First-principles data

At the r2SCAN+U and HSE06 level, rubidium hexafluorouranate(IV) (Cmcm, #63) (remark: has imaginary modes) shows a highest polar LO phonon frequency of 501 cm-1. According to r2SCAN+U and HSE06, sodium cobalt carbonophosphate (P21, #4) has a highest polar LO phonon frequency of 1594 cm-1. At the r2SCAN level, lanthanum yttrium oxide (La3Y5O12) (P1, #1) shows a highest polar LO phonon frequency of 590 cm-1. At the r2SCAN and r2SCAN+rVV10 level, AlPS4 (P222) shows a highest polar LO phonon frequency of 604 cm-1.